Calculations on Ge3Ni2Zr (#139) with r2SCAN yield an interband ε2 (0.5 eV) of 42, an interband ε2 (0.75 eV) of 28, an interband ε2 (1 eV) of 25, an interband ε2 (1.25 eV) of 23, an interband ε2 (1.5 eV) of 28 and an interband ε2 (2 eV) of 24.